Calculated properties

According to PBEsol, Ga2GeSiV12 (Fm-3, No. 202) has an average volume per atom of 13.1 Å³/atom.
According to TPSS, Al2B2CrNb3 (P3m1, No. 156) has an E_f of -0.31 eV/atom.
According to r2SCAN, Cu2Pd4SiY (R-3m, No. 166) (+0.75% biaxial strain in the (0001) plane) has an a-axis length of 4.410 angstrom, a unit-cell parameter c of 21.82 angstrom, a crystallographic density D_x of 9.077 g cm⁻³, a mean NN distance of 2.531 angstrom, a distance from silicon to the closest atom in its first coordination shell of 2.316 angstrom and a first-shell Si bond distance (max.) of 2.642 angstrom.
According to PBEsol, O6Pb2RuTa (P4/mmm, No. 123) has a net magnetization of 0.10 Bohr magnetons per atom.